First-principles data

[r²SCAN molecular dynamics] Si(100)-(2×1) surface with all dimers doubly occupied by H (one per dimer atom), one impact of a neutral 5 eV H atom, straight down the normal, aimed 1.92 Å off the Si atom sitting 1.2 Å below the top and 0.14 Å off the Si atom sitting 2.5 Å below the top, slab at 0 K (remark: one trajectory, not a mean): H projectile depth at deepest penetration (from the topmost host atom, positive downward) = 1.47 Å, closest-approach distance r_min of the projectile to any hydrogen atom = 1.37 Å, closest-approach distance r_min of the projectile to any silicon atom = 1.01 Å, maximum E_recoil over all Si atoms of the slab = 0.69 eV, maximum E_recoil over all H atoms of the slab = 0.05 eV